Q: What does r²SCAN give for cubic zinc thioaluminate (ZnAl2S4) (#227)?
A: The depth of absorption at 30.4 nm by TDDFT is 114.8 nm, the depth of absorption at 58.4 nm by TDDFT is 17.9 nm, the reflectance at 30.4 nm by TDDFT is 0.28 % and the reflectance at 58.4 nm by TDDFT is 11.5 %.

Q: What does r²SCAN give for full-Heusler TiFe2Si?
A: The depth of absorption at 30.4 nm by TDDFT is 9.1 nm, the depth of absorption at 58.4 nm by TDDFT is 8.9 nm, the reflectance at 30.4 nm by TDDFT is 2.17 % and the reflectance at 58.4 nm by TDDFT is 21.6 %.